Calculated properties

As2Se3 (space group C2/m), sheet, 2 layers
functional: HSE06@PBE
calculated direct gap Eg,dir: 1.245 eV
lab value: bulk As2Se3 (phase not stated): smallest direct gap 2.2 eV (single crystal, optical absorption and photoconduction)

BiSbBr6, sheet
functional: DFT-HSE06
conduction band minimum below the vacuum level: 4.20 eV

Hf3As2S3 (space group P-62m)
functional: MACE-MPA-0 (machine-learned potential)
ΔEf: -1.10 eV atom⁻¹

ordered ZnIn0.5Ga1.5O4 (space group Cm)
functional: DFT-PBE
ΔEf: -1.66 eV atom⁻¹

δ-ZnCl2, (010) surface, slab thickness = 15.6 Å
functional: DFT-PBEsol
conduction band minimum below the vacuum level: 4.01 eV

YNbO4 (space group P2_1)
functional: DFT-PBEsol
shortest interatomic distance: 1.920 Å

ordered Hf0.5Zr0.5O2 (space group Pmmn), (100) surface, slab thickness = 7.1 Å
functional: DFT (LDA)
VBM depth below vacuum: 6.03 eV

WC-type NbN, (11-20) surface, slab thickness = 5.9 Å
functional: DFT-PBE
electronic density of states near the Fermi level (within about 0.2 eV): 0.602 states/eV per atom

MgO, (001) surface, slab thickness = 4.2 Å
functional: DFT-PBE
conduction band minimum below the vacuum level: 1.96 eV
lab value: MgO (Fm-3m): electron affinity 0.85 eV

ordered Sc0.5Ga0.125Al0.375N (space group Pm), neutral aluminum-site vacancy (V_Al) (site 1 of 3), 32-atom simulation cell
functional: DFT-PBEsol
remark: doubtful
total magnetization of the cell: 1.077 μ_B

In2Ga2N2AsP (space group Pm), oxygen at the nitrogen position (O_N) (site 2 of 4), substituted fraction x = 1/6
functional: DFT-PBE
cell length a: 6.158 Å
unit-cell parameter b: 11.41 Å
lattice constant c: 6.573 Å
d_avg (doped site to nearest atom): 1.989 Å
volume change per atom: 1.323 %

GeSb2SeTe3 (space group R3m)
functional: r2SCAN+rVV10
remark: doubtful
electron effective mass: 0.15 m_e